Computed values

At the PBEsol level, a neutral vacant Nb site in β-Nb2N (space group P-31m) (27-atom supercell) shows an average outward displacement of the defect's nearest neighbors of 0.040 angstrom and a maximum change in position of a host atom of 0.120 angstrom.